Computed values

Task: estimate the DFT-r2SCAN result for AcAsO (P2221).
Answer: density 7.15 g/cm³, decomposition energy ΔEd (compound minus competing phases) 49 meV per atom and cohesive energy 5.55 eV atom⁻¹

Q: What does DFT-r2SCAN give for TbRhSb (Pnma)?
A: The density is 9.99 g/cm³, the decomposition energy ΔEd (compound minus competing phases) is -54 meV per atom and the density of states at the Fermi energy is 0.47 per eV per atom.